DFT results

Within LAK on r2SCAN geometries, a Ga atom (bonded to 4 O; to 5 O without the defect; 3.45 Å from the defect) at interstitial H (charge -1; as H on metal; nearest metals In at 1.8 Å, Ga at 2.1 Å, Ga at 2.6 Å, Ga at 2.8 Å and Ga at 2.8 Å) in InGaZnO4 quenched into the amorphous state at 3 K ps⁻¹ (remark: such values missed their lab check; a learned potential made the glass; usually not the lowest form at this charge; includes a lasting rearrangement of the glass) is found to have a quadrupole coupling C_Q of ⁷¹Ga of -20.0 MHz.